Computed values

With r²SCAN, we obtain for CaAu4ZnIn2 [R-3m, no. 166] an absolute value of the nuclear quadrupole coupling constant of zinc of 8.54 MHz, a highest ν_NQR(Zn) of 2.56 MHz, an indium electric field gradient (Vzz) of 7.39 ×10²¹ V/m², a quadrupole asymmetry parameter for indium of 0.00, an absolute value of the nuclear quadrupole coupling constant of indium of 138 MHz and a highest ν_NQR(In) of 23.0 MHz.
With r²SCAN+rVV10 shifted to the HSE06 gap, we obtain for SrPbBr4 [P2/m, no. 10] an E_onset (direct absorption, α = 1/μm) of 4.33 eV, a calculated onset–gap separation (E_onset − E_gap) of 0.28 eV, an E_onset (direct absorption, α = 10/μm) of 4.88 eV, a 589 nm absorption coefficient due to k-conserving transitions of 0.00 per μm and a limiting efficiency of a 0.5-micrometre-thick solar cell based on the direct absorption spectrum of 0.0 %.
With r²SCAN, we obtain for CaScPt2Ga2 [P-3m1, no. 164] an imaginary dielectric function ε2 (interband only) at 0.5 eV of 37, an imaginary dielectric function ε2 (interband only) at 0.75 eV of 20, an imaginary dielectric function ε2 (interband only) at 1 eV of 14, an imaginary dielectric function ε2 (interband only) at 1.25 eV of 13, an imaginary dielectric function ε2 (interband only) at 1.5 eV of 13 and an imaginary dielectric function ε2 (interband only) at 2 eV of 9.9.
With r²SCAN+rVV10, we obtain for BaSc2Te4 [Cmcm] an electron DOS mass mde of 0.56 m_0, a conduction-band effective DOS at 300 K of 1.1e+19 cm⁻³, an energy distance from the lowest conduction band to the next of 0.17 eV, an effective mass of holes of 0.56 m_0, a mdh* of 0.71 m_0 and a NV (300 K) of 1.5e+19 cm⁻³.